Simulation summary

We ran SevenNet-0 (machine-learned potential) on Al1 Co2 Fe1 (Fm-3m) (uniaxial strain ε = +0.75% along [111]) (remark: without LO-TO splitting) and found that its highest optical phonon frequency at Γ is 313 cm⁻¹.